Calculated properties

Formula & Case & Theory & Remark & Result \\
\hline
atomic H adsorbed on amorphous SiO2 with 4.1 F per nm² & areal density of adsorbates: 0.69 nm⁻² & r2SCAN+rVV10 & distant slab atoms move, so it may depend on the cell's size; one small patch, and a learned potential made the glass; the surface is metastable, as it has a lower form; a bond of the surface opens & shortest bond from adsorbate H to surface O 0.96 Å \\
amorphous Al2O3 with 7.2 OH per nm² & reaction Mo(CO)6 → Mo(CO)5* + CO at a full inhibitor layer of butanoic acid (bound by nPrCOOH + OH* → C4H7O2* + H2O; 4.5 per nm²), 1.11 nm² cell & HSE06-D3(BJ)//r2SCAN+rVV10 & not checked against measurements; a surface atom is drawn up, over an unknown barrier; from a constrained structure, not a true saddle; one patch of a glass that a learned potential made; the slab has a lower form & transition-state energy (relative to the separated reactants) 4.87 eV; activation barrier (from the adsorbed state) 5.38 eV \\
clean Mo(110) & reaction C2F3O* → CF3* + CO* at a full inhibitor layer of CF3COOH (bound by CF3COOH → C2OF3* + O* + ½ H2; 3.9 per nm²), 1.54 nm² periodic slab model & transition-state theory on rev-vdW-DF2//r2SCAN+rVV10 & r2SCAN+rVV10 missed its lab check on layers' densities and losses & Arrhenius activation energy of the forward reaction (250 °C) 1.78 eV; log10 of the rate constant of the forward reaction in s⁻¹ (250 °C) -4.0; log10 of the forward rate per site in s⁻¹, ignoring the reverse reaction (250 °C) -4.0 \\
zincblende SiGe & boron at the germanium position paired with a silicon vacancy (BGe–VSi), an ordered alloy, charge -1, spin 1, about C3v symmetry, nucleus: Ge with 4 Si at 2.40 to 2.41 Å, 4.08 Å from the atom with the most spin, mean of 3 alike & r2SCAN on HSE06 geometries & the ground state is unsure; the isotropic part lacks core polarization & isotropic ⁷³Ge hyperfine coupling a -4.47 MHz; axial ⁷³Ge hyperfine coupling b (A∥ = a + 2b) -0.80 MHz \\